Task: estimate the DD-r2SCANH result for a neutral Ba vacancy in Ba4CaF10 in I4/m (30-atom cell) (remark: doubtful).
Answer: theoretical widest band gap in the vicinity of the Fermi level 6.768 eV

Q: What does sX-LDA give for monoclinic CuO<sub>2</sub>F<sub>2</sub> in C2/m, no. 12 (remark: doubtful: the cells may be in different spin or electronic states, so their differences needn't come from the stated change)?
A: The theoretical widest band gap in the vicinity of the Fermi level is 6.029 eV and the theoretical energy of the lowest unoccupied state relative to the highest occupied state is 6.029 eV.

Task: estimate the HSE06 hybrid DFT result for the neutral I vacancy (next to 2 Ga and 1 Y) in monoclinic YGaI<sub>4</sub> in C2/m, no. 12 (36-atom simulation cell).
Answer: theoretical widest band gap in the vicinity of the Fermi level 1.803 eV, theoretical energy of the lowest unoccupied state relative to the highest occupied state 0.000 eV and maximum local spin moment 0.102 μ_B

Task: estimate the HSE06 hybrid DFT result for orthorhombic InGa<sub>3</sub>P<sub>3</sub>Sb in Pmm2, no. 25.
Answer: theoretical widest band gap in the vicinity of the Fermi level 0.621 eV and theoretical energy of the lowest unoccupied state relative to the highest occupied state 0.621 eV